Simulation summary

Q: What does HSE06-D3(BJ)//r2SCAN+rVV10 with a CCSD(T) cluster correction give for the reaction Si-H* + InMe3 → Si-InMe2* + CH4 (ligand exchange on a hydrogen-ended surface) on Si(110), with one H on each top Si atom (1.25 nm² cell) (remark: not checked against measurements)?
A: The ΔE‡ relative to the adsorbed reactants is 1.52 eV, the E(TS) − E(separated reactants) is 0.99 eV, the transition-state energy relative to the adsorbed products is 2.35 eV and the overall Ea (max. rise from any state to a later state, incl. desorption) is 1.52 eV.

Task: estimate the ωB97M-V//r2SCAN+rVV10 result for the ligand transfer F* + AlCl(CH3)2 → CH3* + AlFCl(CH3), which hands CH3 to a top Al atom (originally bonded to 5 F) on fivefold-coordinated site on the α-AlF3 (01-12) surface (1.92 nm² cell) (remark: r2SCAN+rVV10 missed its lab check on barriers; a higher saddle may lie on the way; a lower path may exist; the saddle may be that of another motion).
Answer: reaction barrier with respect to the adsorbed reactant 0.71 eV, energy of the TS referenced to the separated reactants -1.43 eV and ETS − E_products(ads) 0.52 eV

Q: What does HSE06-D3(BJ)//r2SCAN+rVV10 with a ωB97M-V cluster correction give for the etch step (*O)3Si(CH3) + HF(g) + HF(g) → (*O)3SiF + CH4(g) + HF(g) (HF replacing CH3, with a second HF as the proton's relay) on α-SiO2 (cristobalite) (101) with 4.9 surface Si-CH3 moieties per nm² (1.63 nm² cell) (remark: r2SCAN+rVV10 missed its lab check on barriers)?
A: The reaction barrier measured from the adsorbed initial state is 2.38 eV, the ΔE‡ measured from the separated reactants is 1.56 eV and the transition-state energy relative to the adsorbed products is 3.51 eV.

Q: What does HSE06-D3(BJ)//r2SCAN+rVV10 give for the reaction CH3* + H* → CH4(g) (recombinative desorption) at two top atoms that face each other across a trough (In-CH3 and As-H) on otherwise clean (110)-oriented InAs surface (1.57 nm² cell) (remark: r2SCAN+rVV10 missed its lab check on barriers)?
A: The ΔE‡ is 0.98 eV and the barrier for the back reaction of the adsorbed products is 1.99 eV.

Q: What does rev-vdW-DF2//r2SCAN+rVV10 give for the reaction AlMe2(OiPr) → AlMe(OiPr)* + Me* (dissociative adsorption) on bare Pt(111) (1.07 nm² cell) (remark: r2SCAN+rVV10 missed its lab check on barriers; a higher saddle may lie on the way; a lower path may exist; its electronic state is in doubt; the saddle covers only a later part of the step)?
A: The activation energy from an intermediate is 0.02 eV and the apparent barrier referenced to separated reactants is -2.36 eV.

Q: What does HSE06-D3(BJ)//r2SCAN+rVV10 give for the reaction Ta-N-H* + TiCl4 → Ta-N-TiCl3* + HCl (next cycle's ligand exchange; following N-H* + TaCl5 → N-TaCl4* + HCl and then N-TaCl4* + NH3 → N-TaCl3(NH2)* + HCl and then N-TaCl3(NH2)* + NH3 → N-TaCl2(NH2)2* + HCl and then N-TaCl2(NH2)2* + NH3 → N-TaCl(NH2)3* + HCl and then N-TaCl(NH2)3* + NH3 → N-Ta(NH2)4* + HCl; the grafted Ta is bonded to one NH of the surface) on NH2/NH-terminated β-Si3N4(0001) (6.0 and 6.0 nm⁻², respectively) (1.50 nm² cell) (remark: r2SCAN+rVV10 missed its lab check on barriers; a higher saddle may lie on the way; the saddle covers only a later part of the step)?
A: The forward energy barrier from the beginning of the minimum-energy path is 1.29 eV, the E(TS) − E(separated reactants) is -1.01 eV and the overall Ea (max. rise from any state to a later state, incl. desorption) is 1.61 eV.

Task: estimate the r2SCAN+rVV10 result for the reaction In(CH3)2* + H* → InCH3* + CH4(g) (elimination from an adsorbed fragment; the group's CH3 leaves with the other site's H) at two bonded surface atoms (In-H and N-In(CH3)2) on otherwise clean (10-10)-oriented InN surface (1.61 nm² cell) (remark: not checked against measurements; a lower path may exist; the surface rearranged as it relaxed).
Answer: reaction barrier referenced to the starting point of the path 1.64 eV and barrier for the back reaction of the adsorbed products 1.80 eV

Task: estimate the HSE06-D3(BJ)//r2SCAN+rVV10 result for the reaction Si2H6(g) → SiH3* + SiH3* (dissociative adsorption; SiH3 goes to the In atom and SiH3 to the P atom) at two bonded surface atoms (bare In and bare P) on clean InP(111)A-2×2 (1.80 nm² cell) (remark: r2SCAN+rVV10 missed its lab check on barriers).
Answer: activation energy with respect to the adsorbed reactant 1.31 eV, apparent barrier referenced to separated reactants 0.74 eV, energy barrier of the reverse step 1.49 eV and overall energy barrier (largest rise from any state to a later one) 1.31 eV

Task: estimate the RPBE//r2SCAN+rVV10 result for the etch step (*Ge)GeCl3 + Cl(g) → *Ge• + GeCl4(g) (Cl• breaking the last Ge-Ge back bond) on Ge(111), with one H on each top Ge atom (1.25 nm² cell) (remark: r2SCAN+rVV10 missed its lab check on barriers; a barrierless path may exist; any barrier to the etchant's arrival is left out; its electronic state is in doubt; semilocal DFT tends to lower or remove radicals' barriers; the saddle covers only a later part of the step).
Answer: activation energy referenced to the starting configuration of the path -0.15 eV and overall activation barrier including product desorption (maximum energy increase from any state to a subsequent one) 0.00 eV

Q: What does rev-vdW-DF2//r2SCAN+rVV10 give for the reaction NH2(g) + H* → NH3(g) (abstraction by a radical) at a surface N adatom on GaN(0001) 2×2 (N adatoms, H-covered) (1.05 nm² cell) (remark: r2SCAN+rVV10 missed its lab check on barriers; the products lie above the transition state; the saddle covers only part of the step; the saddle may be that of another motion)?
A: The E_act, greatest rise from an energy minimum to a first-order saddle point is 0.31 eV and the apparent barrier referenced to separated reactants is -0.83 eV.

Task: estimate the r2SCAN+rVV10 result for the etch step CCl4(g) → CCl3 (near the surface, with no covalent bond to it) + Cl (on 1 Al), with the surface's Al-O formed, where the CCl3 is held as a cation (CCl4 breaking its C-Cl bond) on amorphous-phase Al2O3 with a clean, unfunctionalized surface (1.11 nm² cell) (remark: not checked against measurements; one patch of a glass that a learned potential made).
Answer: reaction barrier measured from the adsorbed initial state 0.30 eV, ΔE‡ measured from the separated reactants -0.38 eV, Ea (reverse) 0.16 eV and overall energy barrier (largest rise from any state to a later one) 0.30 eV

Q: What does r2SCAN+rVV10 give for the ligand transfer F* + Sn(acac)2 → acac* + SnF(acac), which hands acac to a top Hf atom (originally bonded to 6 F) on amorphous HfOF2 (1.39 nm² cell) (remark: this method missed its lab check on barriers; a lower path may exist; one site of one small amorphous model)?
A: The reaction barrier with respect to the adsorbed reactant is 0.19 eV, the energy of the TS referenced to the separated reactants is -1.14 eV and the ETS − E_products(ads) is 0.64 eV.

Task: estimate the ωB97M-V//r2SCAN+rVV10 result for the etch step *Zn + *SH + HF(g) + HF(g) → *Zn-F + HF(g) + H2S(g) (HF turning SH into H2S, with a second HF as the proton's relay) on ZB ZnS(110) with H2S at one per top Zn site, one in three dissociated to SH and H (1.22 nm² cell) (remark: not checked against measurements; a lower path may exist; the products lie above the transition state; the reference surface relaxed to a lower form; the saddle covers only part of the step).
Answer: reaction barrier with respect to the adsorbed reactant 0.93 eV and energy of the TS referenced to the separated reactants -0.02 eV

Task: estimate the HSE06-D3(BJ)//r2SCAN+rVV10 result for the reaction O-H* + BCl3 → O-BCl2* + HCl (first ligand exchange) on hydroxylated monoclinic HfO2 (-111) with terminal and bridging OH densities of 2.3 and 2.3 nm⁻² respectively (1.31 nm² cell) (remark: r2SCAN+rVV10 missed its lab check on barriers; a higher saddle may lie on the way; other bonds change too; the saddle may be that of another motion).
Answer: ΔE‡ relative to the adsorbed reactants 0.86 eV

Task: estimate the r2SCAN+rVV10 result for the reaction Zr-O + H2S → Zr-SH + H-O of one molecule with one Zr-O bond in amorphous ZrO2 (at one 2.23 Å bond picked for a low transition state, with the attacked Zr bonded to 6 O, and the leaving O to 4 Zr at angles of 96°, 100° and 121° to the bond) (remark: barely checked against measurements; a learned potential made the glass; other bonds change too; probably about 0.2 eV too low, to judge by coupled cluster on molecules; the search is unsure in glasses with a metal; includes the molecule's move from another atom, where it may react more easily; the attacked bond doesn't fully break).
Answer: transition-state energy above the molecule's lowest state beside the bond 0.18 eV

Q: What does HSE06-D3(BJ)//r2SCAN+rVV10 give for the etch step NF3(g) → 2 F (each on 1 Sn) + NF (on 1 O) (NF3 breaking its N-F bond) on bare rutile SnO2(110) (1.29 nm² cell) (remark: not checked against measurements; sensitive to the slab's thickness)?
A: The reaction barrier measured from the adsorbed initial state is 0.31 eV, the ΔE‡ measured from the separated reactants is 0.03 eV, the Ea (reverse) is 3.53 eV and the overall energy barrier (largest rise from any state to a later one) is 0.31 eV.